Simulation summary

Crystal  Space group  System  Method  Remark  Result
Al$_7$ScN$_8$  Cm, #8  In substituting for Al (In$_{Al}$), alloy with ordered site occupancy, 2a crystallographic site with 4 adjacent nitrogen atoms, 1.91 Å away on average  DD-RSH-CAM  this charge state isn't settled  nearest-neighbor In-N distance (charge state +1) 2.09 Å; In displacement from the ideal lattice site, charge state +1 0.04 Å; nearest-neighbor In-N distance (charge state 0) 2.09 Å; In displacement from the ideal lattice site, charge state 0 0.03 Å; nearest-neighbor In-N distance (charge state -1) 2.14 Å; In displacement from the ideal lattice site, charge state -1 0.16 Å
sinoite (disilicon dinitride oxide)  -  In substituting for Si (In$_{Si}$)  hybrid DFT (HSE06)  -  nearest-neighbor In-N distance (charge state -3) 2.12 Å; In displacement from the ideal lattice site, charge state -3 0.69 Å
β-trisilicon tetranitride  -  In substituting for Si (In$_{Si}$)  DFT (r2SCAN)  -  nearest-neighbor In-N distance (charge state 0) 2.00 Å; In displacement from the ideal lattice site, charge state 0 0.12 Å; nearest-neighbor In-N distance (charge state -1) 2.00 Å; In displacement from the ideal lattice site, charge state -1 0.10 Å; nearest-neighbor In-N distance (charge state -3) 2.19 Å; In displacement from the ideal lattice site, charge state -3 1.90 Å